DFT results

At the r2SCAN level, LaYOs₄ (No. 216) shows a cell volume per atom of 19 A^3/atom.

According to MACE-MPA-0+D3(BJ) (machine-learned potential), HfZr₂TiO₈ (No. 6) (+3% equibiaxial strain in (001)) has a cell volume per atom of 21 A^3/atom.